Computed values

Crystal	Symmetry	Theory	Remark	Net moment [μB/atom]
ScIn5GaAl5TeS17	P1	hybrid DFT (HSE06)	-	0.00
YAu3Te3	R-3	r²SCAN+rVV10	-	0.00
LaRu2Si	Cmcm	r²SCAN+rVV10	-	0.00
V2W2O11	C2/m	r²SCAN+rVV10	-	0.00
PbZr23Sn8O64	P-42m	DFT (r2SCAN)	-	0.00
Zn6BeAl10GeO24	C2	DFT (r2SCAN)	-	0.00
Ti8Pt8Si7Sb	F-43m	DFT (r2SCAN)	-	0.00
Sc4Pb2CN2	P-3m1	DFT (r2SCAN)	the magnetic order is undecided	0.08